Calculated properties

| Compound | Space group | System | Functional | Result |
|---|---|---|---|---|
| Sc3RuAl3Si2 | P-62m | recoil-free γ-ray resonance absorption by ruthenium-99 | r2SCAN | δ(Ru) relative to metallic Ru -0.17 mm/s; Ru Mössbauer quadrupole coupling constant e²qQ 0.13 mm/s; main component Vzz of the EFG tensor at Ru 1.65 ×10²¹ V/m²; asymmetry parameter η of the Ru EFG tensor 0.00 |
| HfZrFeRu | F-43m | recoil-free γ-ray resonance absorption by ruthenium-99 | r2SCAN | δ(Ru) relative to metallic Ru 0.14 mm/s; Ru Mössbauer quadrupole coupling constant e²qQ -0.08 mm/s; main component Vzz of the EFG tensor at Ru -0.97 ×10²¹ V/m²; asymmetry parameter η of the Ru EFG tensor 0.00 |
| SrRuIrB2 | I-4m2 | recoil-free γ-ray resonance absorption by ruthenium-99 | r2SCAN | δ(Ru) relative to metallic Ru -0.20 mm/s; Ru Mössbauer quadrupole coupling constant e²qQ 0.89 mm/s; main component Vzz of the EFG tensor at Ru 11.5 ×10²¹ V/m²; asymmetry parameter η of the Ru EFG tensor 0.00 |
| YRuIrGe2 | I-4m2 | recoil-free γ-ray resonance absorption by ruthenium-99 | r2SCAN | δ(Ru) relative to metallic Ru -0.51 mm/s; Ru Mössbauer quadrupole coupling constant e²qQ -0.03 mm/s |
| Mn5Ru | Cmmm | recoil-free γ-ray resonance absorption by ruthenium-99 | r2SCAN | δ(Ru) relative to metallic Ru -0.14 mm/s; Ru Mössbauer quadrupole coupling constant e²qQ -0.05 mm/s; main component Vzz of the EFG tensor at Ru -0.70 ×10²¹ V/m²; asymmetry parameter η of the Ru EFG tensor 0.66 |
| ZrRuAl3 | Pm-3m | recoil-free γ-ray resonance absorption by ruthenium-99 | r2SCAN | δ(Ru) relative to metallic Ru -0.28 mm/s; Ru Mössbauer quadrupole coupling constant e²qQ 0.26 mm/s; main component Vzz of the EFG tensor at Ru 3.36 ×10²¹ V/m²; asymmetry parameter η of the Ru EFG tensor 0.00 |
| NbFeRuSn | F-43m | 99Ru Mössbauer spectrum | r2SCAN | δ(Ru) relative to metallic Ru -0.34 mm/s; Ru Mössbauer quadrupole coupling constant e²qQ -0.08 mm/s; main component Vzz of the EFG tensor at Ru -1.09 ×10²¹ V/m²; asymmetry parameter η of the Ru EFG tensor 0.00 |
| NaNd2RuO6 | P21/c | recoil-free γ-ray resonance absorption by ruthenium-99 | r2SCAN | δ(Ru) relative to metallic Ru 0.09 mm/s; Ru Mössbauer quadrupole coupling constant e²qQ 0.16 mm/s; main component Vzz of the EFG tensor at Ru 2.03 ×10²¹ V/m²; asymmetry parameter η of the Ru EFG tensor 0.23 |
| MnRuIr2 | I4/mmm | recoil-free γ-ray resonance absorption by ruthenium-99 | r2SCAN | δ(Ru) relative to metallic Ru -0.14 mm/s; Ru Mössbauer quadrupole coupling constant e²qQ 0.02 mm/s; main component Vzz of the EFG tensor at Ru 0.21 ×10²¹ V/m²; asymmetry parameter η of the Ru EFG tensor 0.00 |
| V6MoRu | Amm2 | recoil-free γ-ray resonance absorption by ruthenium-99 | r2SCAN | δ(Ru) relative to metallic Ru 0.28 mm/s; Ru Mössbauer quadrupole coupling constant e²qQ 0.14 mm/s; main component Vzz of the EFG tensor at Ru 1.77 ×10²¹ V/m²; asymmetry parameter η of the Ru EFG tensor 0.80 |
| Y4RuRh2 | I4/mmm | recoil-free γ-ray resonance absorption by ruthenium-99 | r2SCAN | δ(Ru) relative to metallic Ru -0.03 mm/s; Ru Mössbauer quadrupole coupling constant e²qQ 0.38 mm/s; main component Vzz of the EFG tensor at Ru 4.92 ×10²¹ V/m²; asymmetry parameter η of the Ru EFG tensor 0.00 |
| Mg2RuIr5B2 | P4/mbm | 99Ru Mössbauer spectrum | r2SCAN | δ(Ru) relative to metallic Ru -0.01 mm/s; Ru Mössbauer quadrupole coupling constant e²qQ 0.29 mm/s; main component Vzz of the EFG tensor at Ru 3.73 ×10²¹ V/m²; asymmetry parameter η of the Ru EFG tensor 0.00 |
| Ti2Mn2RuIrSi2 | P-4m2 | recoil-free γ-ray resonance absorption by ruthenium-99 | r2SCAN | δ(Ru) relative to metallic Ru -0.19 mm/s; Ru Mössbauer quadrupole coupling constant e²qQ 0.00 mm/s; main component Vzz of the EFG tensor at Ru 0.012 ×10²¹ V/m²; asymmetry parameter η of the Ru EFG tensor 0.00 |
| Rb2LiRuBr6 | C2/m | recoil-free γ-ray resonance absorption by ruthenium-99 | r²SCAN+rVV10 | δ(Ru) relative to metallic Ru -0.70 mm/s; Ru Mössbauer quadrupole coupling constant e²qQ 1.33 mm/s; main component Vzz of the EFG tensor at Ru 17.2 ×10²¹ V/m²; asymmetry parameter η of the Ru EFG tensor 0.36 |
| AcRu2Si2 | I4/mmm | recoil-free γ-ray resonance absorption by ruthenium-99 | r2SCAN | δ(Ru) relative to metallic Ru -0.32 mm/s; Ru Mössbauer quadrupole coupling constant e²qQ 0.43 mm/s; main component Vzz of the EFG tensor at Ru 5.49 ×10²¹ V/m²; asymmetry parameter η of the Ru EFG tensor 0.00 |
| V14FeRu | P4/mmm | recoil-free γ-ray resonance absorption by ruthenium-99 | r2SCAN | δ(Ru) relative to metallic Ru 0.30 mm/s |